Computed values

## monoclinic CdTcO4Cl (C2/m)
r²SCAN results
electron effective mass: 4.60 electron masses